Calculated properties

compound  case  method  remark  core-level Hf 4f7/2 binding-energy shift (relative to the substrate's own line) [eV]
HfO2(-111) (monoclinic, clean surface)  surface Hf atom (bonded to 6 O and 2 H, and to B of the adsorbate; 1.3 Å below the adsorbate-free surface's top heavy atom) beside reacted B2H6 (rearranged), coverage 0.76 per nm²  PBEsol ΔSCF on r2SCAN+rVV10 geometries  its lab check passed, but had no case like this; other products may be lower; less sure for a transition metal in a compound  0.08